DFT results

Crystal & Space group & Method & Remark & Highest Γ-point phonon frequency [cm^-1] \\
\hline
BaHoCo$_4$O$_7$ (barium holmium cobalt oxide) & Cmc2$_1$ & r2SCAN+U & has imaginary modes; without LO-TO splitting & 654 \\